First-principles data

According to r2SCAN+rVV10, the reaction HfCp2Me2 → Hf(C5H5)2Me* + Me* (HfCp2Me2 = bis(cyclopentadienyl)dimethylhafnium) at a full inhibitor layer of bis(dimethylamino)dimethylsilane (bound by SiMe2(NMe2)2 → SiC4H12N* + C2H6N*; 1.3 per nm²), less one molecule per cell, on clean W(110) surface (simulation cell cross-section 1.48 nm²) (remark: not checked against measurements) has a final-state energy with products adsorbed, relative to reactants at infinite separation of -1.47 eV.
According to LAK ΔSCF on r2SCAN geometries, an O atom (neighbours Ga at 1.91 Å (which has 5 O), Ga at 2.13 Å (5 O), Ga at 2.23 Å (5 O), In at 2.25 Å (5 O)) in amorphous In-Ga-Zn oxide (In:Ga:Zn = 4:2:3) (defect-free, quenched sample 6) (remark: not checked against measurements; a learned potential made the glass) has an O 1s binding energy relative to the average for oxygen in the defect-free film of 0.22 eV.
At the r2SCAN-D4//ωB97X-D3(BJ) level, the ionizing collision of an electron with a free MgClBr molecule producing MgCl + Br⁺ + 2e (remark: not checked against measurements) shows a thermodynamic energy threshold E_thr at 0 K of 15.90 eV.
According to r²SCAN, H interstitial defect in a low-density amorphous InGaZnO4 network (4.75 g cm⁻³) (structure 3, 168 atoms per cell) (remark: a learned potential made the glass; the activation energy is too high, to judge by measurements) has a percolation barrier for migration, referenced to the deepest site, charge +1 of 1.62 eV.